DFT results

Calculations on tetragonal TiPtCu2 intermetallic (space group P4/mmm, #123) with hybrid DFT (HSE06) (remark: doubtful: a missing or small moment may come from starting with too little spin, or none; without LO-TO splitting) yield a maximum zone-center phonon frequency (no LO-TO splitting) of 239 cm⁻¹. Calculations on MgCdHg3S5 (space group R3m) (-1.5% biaxial strain in the (10-10) plane) with DFT (r2SCAN) (remark: without LO-TO splitting) yield a maximum zone-center phonon frequency (no LO-TO splitting) of 365 cm⁻¹. Calculations on La3ZnN (space group P4/mmm) with PET-OMat-S (machine-learned potential) (remark: without LO-TO splitting) yield a maximum zone-center phonon frequency (no LO-TO splitting) of 316 cm⁻¹. With hybrid DFT (HSE06), we obtain for AgI3 (space group R-3m) (remark: without LO-TO splitting) a maximum zone-center phonon frequency (no LO-TO splitting) of 135 cm⁻¹. With Stillinger-Weber (force field), we obtain for Cd3Zn2Te5 (space group R3m) (+3% uniaxial strain along [11-20]) (remark: without LO-TO splitting) a maximum zone-center phonon frequency (no LO-TO splitting) of 264 cm⁻¹. Calculations on tetragonal cesium sodium palladium hydride CsNaPdH2 (space group I4mm, #107) with DFT-PBEsol (remark: without LO-TO splitting) yield a maximum zone-center phonon frequency (no LO-TO splitting) of 1764 cm⁻¹. With PET-OMAD-S (machine-learned potential), we obtain for tetragonal ZnAl2GeN4 (space group I-4, #82) (remark: without LO-TO splitting) a maximum zone-center phonon frequency (no LO-TO splitting) of 719 cm⁻¹. With DFT (r2SCAN), we obtain for orthorhombic TiAuZnSn intermetallic (space group Pmmm, #47) (remark: without LO-TO splitting) a maximum zone-center phonon frequency (no LO-TO splitting) of 253 cm⁻¹. With SOGGA, we obtain for PbFCl-type LaSeF (space group P4/nmm, #129) (remark: without LO-TO splitting) a maximum zone-center phonon frequency (no LO-TO splitting) of 292 cm⁻¹. With MEAM (force field), we obtain for rhombohedral PtNi3 intermetallic (space group R-3m, #166) (+3% shear deformation between [1-100] and [0001]) (remark: without LO-TO splitting) a maximum zone-center phonon frequency (no LO-TO splitting) of 285 cm⁻¹. Calculations on monoclinic barium silver titanium fluoride BaAg2TiF8 (space group P2/m, #10) (+1.5% isotropic strain within the (100) plane) with DFT-PBEsol (remark: without LO-TO splitting) yield a maximum zone-center phonon frequency (no LO-TO splitting) of 576 cm⁻¹. Calculations on rhombohedral LaH2Br (space group R-3m, #166) with HSE06+D3 (remark: without LO-TO splitting) yield a maximum zone-center phonon frequency (no LO-TO splitting) of 1116 cm⁻¹. With hybrid DFT (HSE06), we obtain for tetragonal BaFCl (space group P4/nmm, #129) (remark: without LO-TO splitting) a maximum zone-center phonon frequency (no LO-TO splitting) of 278 cm⁻¹. With DFT-PBEsol, we obtain for FeSeS (space group Pmn21) (remark: without LO-TO splitting) a maximum zone-center phonon frequency (no LO-TO splitting) of 426 cm⁻¹. Calculations on D022 Al3V (+1% (110) biaxial strain, out-of-plane dimension fixed) with DFT (LDA) (remark: without LO-TO splitting) yield a maximum zone-center phonon frequency (no LO-TO splitting) of 396 cm⁻¹. Calculations on orthorhombic vanadium titanium tungsten sulfide V2TiWS8 (space group Pmm2, #25) with r2SCAN+D3(BJ) (remark: without LO-TO splitting) yield a maximum zone-center phonon frequency (no LO-TO splitting) of 431 cm⁻¹.